Within ωB97X-D3(BJ), the product complex of the gas-phase ligand exchange Ru(CH2CHCH2)2(cod) + Si2H6 → RuH(CH2CHCH2)(cod) + CH2CHCH2SiH2SiH3 (singlet; cod: 1,5-cyclooctadiene) is found to have a r(Si–C) for the bond made in the reaction of 1.91 Å and a Mayer bond index of the Si-C bond that the reaction creates of 1.01.
Within PBEsol on HSE06 geometries, Li incorporated on the Ga sublattice adjacent to a vacancy on the N sublattice in wurtzite GaN (space group P6_3mc) (charge 0, spin 1/2, about Cs symmetry, nucleus: Ga with 3 N at 1.90 to 1.91 Å, with the most spin, mean of 2 alike) (remark: this charge is never the stable one; the isotropic part lacks core polarization) is found to have an isotropic hf interaction constant a of ⁶⁹Ga of 221 MHz and a ⁶⁹Ga anisotropic hyperfine parameter b (A∥ = a + 2b) of 35.1 MHz.
Al0.75Sc0.25N (wurtzite), O content 6.25% of anion sites, compensating cation vacancies 2.08% of cation sites (ε = -2% (biaxial), (0001) film, Al35Sc12N45O3 SQS supercell, collective wurtzite-to-wurtzite inversion via the layered-hexagonal geometry) was studied in LDA, where its spontaneous polarization Ps (half the switched charge along c) equals 124.5 μC/cm².
An O atom (bonded to 3 Ga; 3.51 Å from the defect) at an O vacancy (charge +2; the missing O was bonded to 3 Ga; nearest metals Ga at 2.1 Å, Ga at 2.2 Å, Ga at 3.0 Å, Ga at 3.1 Å and Ga at 3.3 Å) in amorphous-phase Ga2O3 was studied in LAK on r2SCAN geometries (remark: such values missed their lab check; a learned potential made the glass), where its oxygen-17 quadrupolar coupling C_Q equals 5.52 MHz.